Simulation summary

| Crystal | Space group | Method | Result |
|---|---|---|---|
| Eu3Ga4Ge6 | C2/m | r²SCAN | interband ε2 at 3 eV 26; interband ε2 at 5 eV 8.6 |
| V-Al compound V₄Al₃ | I4/mmm | r²SCAN | interband ε2 at 3 eV 24; interband ε2 at 5 eV 8.3 |
| TiMoAl2 | P4/mmm | r²SCAN | interband ε2 at 0.5 eV 86; interband ε2 at 0.75 eV 40; interband ε2 at 1 eV 34; interband ε2 at 1.25 eV 29; interband ε2 at 1.5 eV 22; interband ε2 at 2 eV 23 |
| Sc-Mo-Ni compound Sc₂MoNi₉ | P4/mmm | r²SCAN | interband ε2 at 3 eV 22; interband ε2 at 5 eV 8.0 |
| Ba₂Pt₆SiB | R-3m | r²SCAN | interband ε2 at 3 eV 12; interband ε2 at 5 eV 5.6 |
| Y-Au-Zn compound Y₂Au₃Zn₆ | P-62m | r²SCAN | interband ε2 at 0.5 eV 111; interband ε2 at 0.75 eV 71; interband ε2 at 1 eV 52; interband ε2 at 1.25 eV 37; interband ε2 at 1.5 eV 31; interband ε2 at 2 eV 16 |
| Ti-Pd-Cd compound TiPdCd | P4/nmm | r²SCAN | interband ε2 at 3 eV 13; interband ε2 at 5 eV 7.1 |
| Cu-Zn compound Cu₃Zn₂ | Fdd2 | r²SCAN | interband ε2 at 3 eV 11; interband ε2 at 5 eV 5.4 |